Formula, Symmetry, Case, Method, Remark, Result
a-InGaZnO4 (cooling rate 3 K/ps), -, "Ga atom (bonded to 4 O; 2.32 Å from the defect) at interstitial H (charge +1; as a hydroxyl; nearest metals Ga at 2.3 Å, Zn at 2.4 Å, Zn at 2.5 Å, Ga at 2.6 Å and Zn at 3.2 Å)", DFT-r2SCAN, "not checked against measurements; a learned potential made the glass; without the cell's charged background, about 0.2 eV higher per unit of positive charge; with the core hole its sign may differ", initial-state Ga 1s binding-energy shift (relative to its element's mean in the defect-free film) -0.30 eV; initial-state Ga 1s binding-energy shift (relative to the same atom without the defect) -0.04 eV
CH2CC(O)CHCCC(ads) on Ir(211), -, -, optB88-vdW//rev-vdW-DF2, the same calculation in rev-vdW-DF2 missed its lab check, "formation energy (against CH4(g), H2O(g) and H2(g)) 8.10 eV"
pristine NiAl(110), -, "F atom (in F5W; bonded to W; one of 2 alike) of reacted WF6 (split into F5W (on Al and Ni) and F (on Al)), adsorbate coverage of 1.08 per nm²", r2SCAN on r2SCAN+rVV10 geometries, other products may be lower, "Bader charge of F (ground state) -0.59 e; Bader charge of F (with the core hole, counting its charge) 0.02 e; adsorbate's gain of Bader electrons with the core hole (which overstates the charge transfer) 0.83; range of the initial-state F 1s shifts over the like atoms (highest less lowest) 0.22 eV"
CCHCHC(C)CHC adsorbed on Ru(0001), -, -, rev-vdW-DF2, -, net Bader charge on the adsorbate -1.60 e; work function change on adsorption (one adsorbate per 1.02 nm²) -0.42 eV; highest harmonic wavenumber of the adsorbate 3051 cm-1
amorphous phase of In-Ga-Zn-O with 2:1:3 cation stoichiometry, -, "In atom (bonded to 5 O at 2.14 to 2.28 Å), sample 1, generated by quenching, no defect introduced", DFT-r2SCAN, "such values missed their lab check, which had only other elements; a learned potential made the glass", quadrupole coupling C_Q of ¹¹⁵In 223 MHz; field-gradient asymmetry η 0.43
amorphous In-Zn oxide (In:Zn = 1:3), -, "Zn atom (bonded to 4 O; to 5 O without the defect; 3.38 Å from the defect) at interstitial H (charge -1; as H on metal; nearest metals Zn at 1.6 Å, Zn at 1.8 Å, In at 2.2 Å, Zn at 2.6 Å and Zn at 3.4 Å)", DFT-r2SCAN, such values missed their lab check; a learned potential made the glass; usually not the lowest form at this charge; includes a lasting rearrangement of the glass, quadrupole coupling C_Q of ⁶⁷Zn -17.0 MHz; field-gradient asymmetry η 0.42
W, Im-3m, "[111] tensile test at a constant confining pressure of 8 GPa, other stresses relaxed, stress and strain measured from the hydrostatically compressed state", DFT-r2SCAN, -, "shortest W-W distance (among the unstrained crystal's neighbours, at the highest stress) 2.66 Å; longest W-W distance (among the unstrained crystal's neighbours, at the highest stress) 3.40 Å"
interstitial H at the Σ3 (112)[1-10] symmetric tilt grain boundary in fluorite CoSi2, -, 0.96 solute atoms/nm², DFT-r2SCAN, -, "shortest H-Co distance 1.52 Å; shortest H-Si distance 1.79 Å; Bader charge of the H solute -0.37 e; expansion normal to the boundary, relative to the clean one 0.02 Å"
aqueous-phase reaction of Zn(OH)(OGa(OH)2(H2O))(H2O)2 with H2O2 to give Zn(OH)(OOH)(H2O)2 and Ga(OH)3(H2O), -, "undissociated solutes at 1 mol L⁻¹ in pure water, no explicit solvent molecules", ωB97M-V/C-PCM//B3LYP-D4, checked against only a few measurements, Gibbs energy of reaction at 25 °C 85.8 kJ/mol
amorphous TiO2 surface with an OH density of 4.1 nm⁻², -, "reaction C4H12NSi* + H2 → C4H13NSi + H* at a full inhibitor layer of bis(dimethylamino)dimethylsilane (bound by SiMe2(NMe2)2 + H* → SiC4H12N* + C2H7N; 2.0 per nm²), A = 1.46 nm² per cell", optB88-vdW//r2SCAN+rVV10, r2SCAN+rVV10 missed its lab check on layers' densities and losses; one patch of a glass that a learned potential made; the saddle covers only part of the step, activation barrier (from the adsorbed state) 2.18 eV; transition-state energy (relative to the separated reactants) 2.09 eV
an isolated pair of neutral Pd and Cs atoms, -, "lowest electronic state found, relative to the separate atoms", scalar-relativistic LDA, not checked against measurements, interaction energy (0.35 Å apart) 9233.3 eV; interaction energy (0.4 Å apart) 6410.9 eV; interaction energy (0.45 Å apart) 4638.3 eV; interaction energy (0.5 Å apart) 3434.0 eV; interaction energy (0.6 Å apart) 1936.9 eV; interaction energy (0.7 Å apart) 1122.0 eV
3C-CSi, F-43m, "Zn-for-Si substitution (Zn_Si), neutral charge state, spin moment 2 μB, defect density 1×10²⁰ cm⁻³", PBEsol (partly with r2SCAN force constants) + T-matrix and Boltzmann transport, "the same calculation in r2SCAN missed its lab check; leaves out scattering by the defect's spin or reorientation; may not be converged in the phonon mesh; rough, as its spin state depends on the k-points", lattice thermal conductivity at 300 K (free paths limited by boundaries to 20 nm) 28.2 W/(m K); lattice thermal conductivity at 300 K (free paths limited by boundaries to 100 nm) 57.4 W/(m K); lattice thermal conductivity at 300 K (free paths limited by boundaries to 1000 nm) 88.5 W/(m K)